Calculated properties

Within r2SCAN+rVV10 on rescaled r2SCAN geometries, O at a vacancy trap on the Si sublattice of cubic cobalt disilicide (CoSi2) (space group Fm-3m, No. 225) (remark: not checked against measurements) is found to have a log₁₀ cv for 50% O trapping at 100 °C (cv in vacancies per host atom) of -5.4, a log₁₀ cv for 50% O trapping at 400 °C (cv in vacancies per host atom) of -2.9 and a log₁₀ cv for 50% O trapping at 800 °C (cv in vacancies per host atom) of -1.6.